Ca2LaNbO6 in R3
functional: r²SCAN
oxygen 2p occupation number per atom: 5.0
occupied O 2p band centre relative to the VBM: -1.59 eV

CZTS in I-42m
functional: r²SCAN
tin 5p occupation number per atom: 2.0
sulfur 3p occupation number per atom: 4.9
occupied S 3p band centre relative to the VBM: -4.22 eV

AgPH2Se4 in P1
functional: r²SCAN
silver 4d occupation number per atom: 9.9
occupied Ag 4d band centre relative to the VBM: -3.00 eV
phosphorus 3p occupation number per atom: 3.0
hydrogen 1s occupation number per atom: 0.6
occupied H 1s band centre relative to the VBM: -5.47 eV
selenium 4p occupation number per atom: 4.4

BaZrSi2O7 in P21/c
functional: r²SCAN
oxygen 2p occupation number per atom: 5.1
occupied O 2p band centre relative to the VBM: -2.24 eV

Ba3ZnGa2 in Cmmm
functional: r²SCAN
barium 5p occupation number per atom: 6.0
centroid of the occupied Ba 5p PDOS (EF = 0): -13.98 eV
zinc 3d occupation number per atom: 10
centroid of the occupied Zn 3d PDOS (EF = 0): -7.35 eV
gallium 4s occupation number per atom: 1.7
centroid of the occupied Ga 4s PDOS (EF = 0): -5.58 eV

Ca2Ga3Al in Fmmm
functional: r²SCAN
gallium 4s occupation number per atom: 1.1
centroid of the occupied Ga 4s PDOS (EF = 0): -6.72 eV
gallium 4p occupation number per atom: 2.7
centroid of the occupied Ga 4p PDOS (EF = 0): -2.32 eV
aluminum 3p occupation number per atom: 2.5
centroid of the occupied Al 3p PDOS (EF = 0): -2.37 eV

CoMnTeO6 in P42nm
functional: r2SCAN+U
cobalt 3d occupation number per atom: 7.1
occupied Co 3d band centre relative to the VBM: -2.46 eV
manganese 3d occupation number per atom: 4.8
occupied Mn 3d band centre relative to the VBM: -4.62 eV
tellurium 5s occupation number per atom: 0.7
occupied Te 5s band centre relative to the VBM: -10.62 eV

C6O10N10F2 in P21/c
functional: r2SCAN+rVV10
fluorine 2p occupation number per atom: 5.2
occupied F 2p band centre relative to the VBM: -5.75 eV

CaAuIn5 in P4/mmm
functional: r²SCAN
gold 5d occupation number per atom: 9.5
centroid of the occupied Au 5d PDOS (EF = 0): -5.48 eV
indium 5s occupation number per atom: 1.3
centroid of the occupied In 5s PDOS (EF = 0): -5.40 eV
indium 5p occupation number per atom: 2.1
centroid of the occupied In 5p PDOS (EF = 0): -3.28 eV

Ba2Mn(AsO4)2 in P21/c
functional: r2SCAN+U
barium 5p occupation number per atom: 5.9
occupied Ba 5p band centre relative to the VBM: -11.52 eV
manganese 3d occupation number per atom: 5.2
occupied Mn 3d band centre relative to the VBM: -2.13 eV
arsenic 4s occupation number per atom: 0.5
occupied As 4s band centre relative to the VBM: -8.97 eV

As2OS2 in P-1
functional: r2SCAN+rVV10
arsenic 4s occupation number per atom: 1.7
occupied As 4s band centre relative to the VBM: -9.34 eV
arsenic 4p occupation number per atom: 2.1
occupied As 4p band centre relative to the VBM: -3.75 eV
oxygen 2p occupation number per atom: 4.8
occupied O 2p band centre relative to the VBM: -4.17 eV

Sr2PbPtO6 in P21/c
functional: r²SCAN
oxygen 2p occupation number per atom: 5.0
occupied O 2p band centre relative to the VBM: -2.83 eV

Fr2RaP2O6 in R-3m
functional: r²SCAN
phosphorus 3p occupation number per atom: 1.5
occupied P 3p band centre relative to the VBM: -5.00 eV
oxygen 2p occupation number per atom: 5.2
occupied O 2p band centre relative to the VBM: -2.62 eV

Ca2Bi3 in Pnna
functional: r2SCAN+rVV10
bismuth 6s occupation number per atom: 1.9
centroid of the occupied Bi 6s PDOS (EF = 0): -10.78 eV
bismuth 6p occupation number per atom: 3.9
centroid of the occupied Bi 6p PDOS (EF = 0): -2.35 eV

C5H12MgN2O9 in P-1
functional: r2SCAN+rVV10
nitrogen 2p occupation number per atom: 3.7
occupied N 2p band centre relative to the VBM: -4.84 eV
hydrogen 1s occupation number per atom: 0.4
occupied H 1s band centre relative to the VBM: -7.47 eV
carbon 2p occupation number per atom: 2.1
occupied C 2p band centre relative to the VBM: -5.70 eV

TiFe4Al8 in I4/mmm
functional: r²SCAN
titanium 3d occupation number per atom: 2.9
centroid of the occupied Ti 3d PDOS (EF = 0): -1.60 eV
iron 3d occupation number per atom: 7.0
centroid of the occupied Fe 3d PDOS (EF = 0): -2.38 eV
aluminum 3p occupation number per atom: 2.3
centroid of the occupied Al 3p PDOS (EF = 0): -4.03 eV

La2PSe in R-3m
functional: r2SCAN+rVV10
lanthanum 5d occupation number per atom: 2.0
lanthanum 4f occupation number per atom: 0.2
centroid of the occupied La 4f PDOS (EF = 0): -2.42 eV
phosphorus 3p occupation number per atom: 3.8
centroid of the occupied P 3p PDOS (EF = 0): -2.62 eV
selenium 4p occupation number per atom: 4.5

Ca3Y3Ge4 in Amm2
functional: r²SCAN
yttrium 4d occupation number per atom: 2.1
centroid of the occupied Y 4d PDOS (EF = 0): -1.58 eV
germanium 4s occupation number per atom: 1.5
centroid of the occupied Ge 4s PDOS (EF = 0): -8.25 eV
germanium 4p occupation number per atom: 3.5
centroid of the occupied Ge 4p PDOS (EF = 0): -2.07 eV

NbTeS4 in P-1
functional: r2SCAN+rVV10
niobium 4d occupation number per atom: 4.0
tellurium 5s occupation number per atom: 1.9
occupied Te 5s band centre relative to the VBM: -11.42 eV
tellurium 5p occupation number per atom: 3.6
occupied Te 5p band centre relative to the VBM: -3.43 eV
sulfur 3p occupation number per atom: 4.3

SrPt2Ge in Pnma
functional: r²SCAN
platinum 5d occupation number per atom: 9.2
centroid of the occupied Pt 5d PDOS (EF = 0): -3.02 eV
germanium 4s occupation number per atom: 1.5
centroid of the occupied Ge 4s PDOS (EF = 0): -9.23 eV
germanium 4p occupation number per atom: 3.1
centroid of the occupied Ge 4p PDOS (EF = 0): -3.64 eV

Mg16MnAl12 in Cm
functional: r²SCAN
manganese 3d occupation number per atom: 5.6
centroid of the occupied Mn 3d PDOS (EF = 0): -3.21 eV
aluminum 3p occupation number per atom: 3.0
centroid of the occupied Al 3p PDOS (EF = 0): -3.24 eV

La6RuRhPt2 in R3
functional: r²SCAN
rhodium 4d occupation number per atom: 8.4
centroid of the occupied Rh 4d PDOS (EF = 0): -2.57 eV
platinum 5d occupation number per atom: 8.9
centroid of the occupied Pt 5d PDOS (EF = 0): -3.89 eV

Mg2FeGe2 in C2/m
functional: r²SCAN
iron 3d occupation number per atom: 6.9
centroid of the occupied Fe 3d PDOS (EF = 0): -2.47 eV
germanium 4s occupation number per atom: 1.6
centroid of the occupied Ge 4s PDOS (EF = 0): -8.94 eV
germanium 4p occupation number per atom: 3.7
centroid of the occupied Ge 4p PDOS (EF = 0): -3.26 eV

Sc6Pd5Ge in Immm
functional: r²SCAN
scandium 3d occupation number per atom: 1.7
centroid of the occupied Sc 3d PDOS (EF = 0): -2.40 eV
palladium 4d occupation number per atom: 9.3
centroid of the occupied Pd 4d PDOS (EF = 0): -3.63 eV
germanium 4s occupation number per atom: 1.5
centroid of the occupied Ge 4s PDOS (EF = 0): -8.84 eV